Calculations on an O atom (of a hydroxyl; neighbours Ga at 2.10 Å (which has 6 O), In at 2.29 Å (6 O), Zn at 2.32 Å (5 O); H at 0.989 Å; 0.99 Å from the defect) at interstitial H (charge +1; as a hydroxyl; nearest metals Ga at 2.5 Å, Zn at 2.6 Å, Zn at 2.8 Å, In at 2.9 Å and In at 2.9 Å) in amorphous In-Ga-Zn oxide (In:Ga:Zn = 2:3:1) with r²SCAN with a full core hole (remark: such values missed their lab check; a learned potential made the glass) yield a shift in the O K-edge absorption threshold with respect to the same atom without the defect of 1.89 eV and an O K-edge XAS spectral centroid relative to that of the same atom in the absence of the defect of 0.52 eV. With r²SCAN on HSE06 geometries, we obtain for Mg on Hf's site next to Ti on Hf's site in HfO2 (Pca21) (charge -1, spin 1/2, about C1 symmetry, nucleus: Hf with 7 O at 2.03 to 2.27 Å, 2.24 Å from the atom with the most spin) (remark: this charge is never the stable one; the electron may be partly the host's own) a net spin within the atom's Voronoi cell of -0.012 electrons. Calculations on the reactant complex (RC) of the oxidative addition RhH(CO)3(g) + N2H4(g) → RhH(NH2)2(CO)3(g) (spin-zero state) with PBE0-D3(BJ)//ωB97X-D3(BJ) (remark: not checked against measurements) yield an enthalpy change from the free reactants at 298 K of -50.5 kJ/mol. With HSE, we obtain for hafnium incorporated on the lanthanum sublattice in A-lanthanum oxide (net magnetization 1 μB (q = 0), 0 μB (q = -1), metastable geometry for q = 0) (remark: one charge is never the lowest (negative U); such energies were too low in their lab check) an E_abs for electron photoemission to the conduction band from q = -1 (vertical) of 1.26 eV.